Calculations on the reaction Ni(CH3C(CH2)CH3)* → Ni* + CH3C(CH2)CH3* on Al-terminated NiAl(100) with rev-vdW-DF2 (remark: this method missed its lab check; the barrier may be too low, as DFT didn't follow the whole path) yield an activation energy (E$_a$) relative to the adsorbed reactant state of 0.80 eV. With rev-vdW-DF2, we obtain for the cleavage of Cu(C$_2$H$_5$)* into Cu(C$_2$H$_4$)* and H* on the Al/Cu-terminated (101) surface of θ-phase CuAl$_2$ (remark: this method missed its lab check) an activation energy (E$_a$) relative to the adsorbed reactant state of 1.08 eV. With r²SCAN+rVV10//rev-vdW-DF2, we obtain for the reaction SiHCl3* → SiHCl2* + Cl* on Si-terminated tetragonal MoSi2(112) precovered with 8.1 CO per nm² (1.24 nm² cell) (remark: the same calculation in rev-vdW-DF2 missed its lab check on clean surfaces' barriers; the surface itself rearranges; the layer rearranges into a lower form than its reference; an adsorbed state may be short-lived; the layer has a lower arrangement that the search missed; the barrier may be too high, as the path starts above the reactants' lowest state; counts from the reactant's rearranged layer; the top may be too high, as its layer is in a higher form than the reactant's; may include a further rebuilding of the surface; a lower path, on which other bonds change too, may exist) an activation energy (E$_a$) relative to the adsorbed reactant state of 2.02 eV. With r²SCAN+rVV10//rev-vdW-DF2, we obtain for the dissociation of adsorbed HCOOH into adsorbed HCOO and H on O-precovered Ru(10$\bar{1}$5) (8.9 O atoms per nm²) (supercell area of 1.35 nm²) (remark: the same calculation in rev-vdW-DF2 missed its lab check on clean surfaces' barriers; the layer rearranges into a higher form than its reference, and a lower one may exist; the search may have missed a lower arrangement of the layer) an activation energy (E$_a$) relative to the adsorbed reactant state of 1.01 eV, a reverse reaction barrier with respect to separately adsorbed products of 1.34 eV and a transition-state destabilization relative to the clean surface, both energies referenced to the gas (positive = less stable) of 0.82 eV. Calculations on the reaction cyclo[CCCHCHCH]* → CCHCHCHC* on Ir(100) with RPBE//rev-vdW-DF2 yield an activation energy (E$_a$) relative to the adsorbed reactant state of 0.72 eV. With rev-vdW-DF2, we obtain for the reaction AlH(CH3)2* → Al(CH3)2* + H* on Al-terminated γ-TiAl(110) precovered with 7.3 Br per nm² (supercell area of 1.37 nm²) (remark: this method missed its lab check on clean surfaces' barriers; the surface itself rearranges; the layer has a lower arrangement that the search missed; the barrier may be too high, as the path starts above the reactants' lowest state; the saddle has no imaginary mode on a rigid slab; may include a further rebuilding of the surface) an activation energy (E$_a$) relative to the adsorbed reactant state of 0.95 eV. With rev-vdW-DF2, we obtain for the reaction BH2N(C(CH3)(NCH3))(CH3)* → BHN(C(CH3)(NCH3))(CH3)* + H* on Cu(111) (remark: this method missed its lab check; a lower, chelated state may have been missed) an activation energy (E$_a$) relative to the adsorbed reactant state of 0.72 eV. With optB88-vdW//rev-vdW-DF2, we obtain for the reaction Si3H8* → SiH3SiH2SiH2* + H* on Si-terminated NbSi2(10-12) precovered with 3.9 N(CH3)2 per nm² (1.53 nm² cell) (remark: the same calculation in rev-vdW-DF2 missed its lab check on clean surfaces' barriers; an adsorbed state may be short-lived; it may split as it lands; the surface itself rearranges; the layer rearranges into a higher form than its reference, and a lower one may exist) an activation energy (E$_a$) relative to the adsorbed reactant state of 0.46 eV.